Simulation summary

Crystal  Space group  System  Functional  Remark  Result  measured
hexagonal Co  P6_3/mmc  decohesion at a (0001) layer of interstitial carbon atoms, carbon sheet concentration 4.78/nm², equivalent to 1 in every 4 primitive planar cells, neutral supercell, split at an interlayer distance of 1.98 Å  GGA-PBEsol  -  rigid separation energy (at a rigid opening of 0.25 Å) 0.492 J/m²; rigid separation energy (at a rigid opening of 0.45 Å) 1.266 J/m²; rigid separation energy (at a rigid opening of 0.53 Å) 1.607 J/m²; rigid separation energy (at a rigid opening of 0.65 Å) 2.118 J/m²; rigid separation energy (at a rigid opening of 0.9 Å) 3.089 J/m²; rigid separation energy (at a rigid opening of 1.4 Å) 4.430 J/m²  -
sphalerite-type AlN with Sc occupying 41.7% of the cation sublattice  -  0 GPa, Al28Sc20N48 quasirandom supercell, single configuration  r2SCAN meta-GGA  -  lattice constant a 4.579 Å  -
wurtzite-structure Al0.75Sc0.25N containing 2.08 at.% calcium and 2.08 at.% zirconium relative to total cations  -  fully relaxed, one Al34Sc12ZrCaN48 SQS, lowest unconstrained polarization switching pathway found for 48 f.u.  r²SCAN+rVV10  -  volume per cation site (at the transition state) 23.11 Å³; c/a ratio (at the transition state) 1.524; computed band gap (at the transition state) 3.16 eV  -
amorphous Al2O3 between Mo(110) electrodes  -  O atom (bonded to 2 Al at 1.75 to 1.81 Å and 2 Mo at 2.26 to 2.46 Å; 1.9 Å into the amorphous Al2O3 from the electrode's outer plane) in a stack  LAK ΔSCF on r²SCAN geometries  atoms' shifts narrowly missed their lab check; one small model of the interface; the stack has a lower, rebuilt form; the shift's zero is unsure by a few tenths of an eV  core-level O 1s binding-energy shift (relative to the mean line 3 to 5.5 Å from the metal in the amorphous Al2O3) -0.23 eV  -
amorphous InZnO_x (In/Zn = 1/1)  -  In atom (bonded to 5 O and 1 H; to 6 O without the defect; 1.98 Å from the defect) at an O vacancy holding two H (charge 0; as two H on metals; the missing O was bonded to 4 In; nearest metals In at 2.1 Å, In at 2.1 Å, In at 2.3 Å, In at 2.5 Å and In at 3.5 Å)  r2SCAN meta-GGA  such values missed their lab check, which had only other elements; a learned potential made the glass; includes a lasting rearrangement of the glass  quadrupole coupling C_Q of ¹¹⁵In -176 MHz; field-gradient asymmetry η 0.87  -
c-Si  -  H_{Si}  r²SCAN with HSE06 band edges  this method missed its lab check  transition level above valence band (0/-1) 0.91 eV; transition level below conduction band (0/-1) 0.23 eV  Si (Fd-3m): defect level below the conduction band = 0.6 eV (for H, acceptor, H0/H- transition, isolated monatomic hydrogen, approximate, capacitance transient)
wurtzite AlN with B on 12.5% of the cation sites and La on 12.5% of the cation sites  -  stress-free, one quasi-random Al36B6La6N48 cell, single domain  r²SCAN+rVV10  this method missed its lab check; uncertain, as one strain is very soft  piezoelectric constant d33 8.2 pm/V; piezoelectric constant d31 -3.2 pm/V; piezoelectric constant d15 -9.0 pm/V  -
cubic Rh  Fm-3m  freestanding (110) thin film (t = 1.75 nm), 13 monolayers  RPBE on rescaled r²SCAN geometries  this method missed its lab check on elements' work functions  work function 4.48 eV  -
(3-aminopropyl)triethoxysilane adsorbed on bare RuO2(110)  -  coverage 0.85 per nm², reacted: split into SiC7H18NO2 (on O and Ru) and C2H5O (on Ru), 1 Si-O bond opened  vdW-DF2  the same calculation in r2SCAN+rVV10 missed its lab check; other products may be lower  reactive adsorption energy from the gas (negative if exothermic) -3.13 eV  -
wurtzite Al0.67Sc0.33N:Zn (6.25% of cation sites) with compensating N vacancies (2.08% of N sites)  -  0 GPa, Al29Sc16Zn3N47 quasirandom supercell, single configuration  r2SCAN meta-GGA  -  static permittivity perpendicular to c (at fixed strain) 9.69; static permittivity along c (at fixed strain) 13.27  -
gaseous TaEtCl  -  name: chloro(ethyl)tantalum  CCSD(T)//ωB97X-D3(BJ)  not checked against measurements; a ground state's spin is unsure  anion vertical detachment energy 1.34 eV  -
layered hexagonal (held flat) Al0.67Sc0.33N with Ca on 18.8% of the cation sites and compensating vacancies on 6.25% of the N sites  -  stress-free, one quasi-random Al23Sc16Ca9N45 cell  r²SCAN+rVV10  not checked against measurements  energy relative to the wurtzite phase 56.7 meV per formula unit  -